Computed values

tetragonal SrTiO3, point defect Cr_Ti, charge 0, spin 1, about C1 symmetry, nucleus: O with 1 Cr at 1.80 Å, 1 Ti at 2.14 Å and 4 Sr at 2.71 to 2.80 Å, 1.8 Å from the atom with the most spin by DD-PBE0 on HSE06 geometries (remark: some of the distortion may be the host's own) => isotropic ¹⁷O hyperfine coupling a 2.33 MHz, axial ¹⁷O hyperfine coupling b (A∥ = a + 2b) -7.02 MHz, quadrupole coupling eQVzz/h of ¹⁷O 3.30 MHz, net spin on the atom (in its Voronoi cell) -0.007 electrons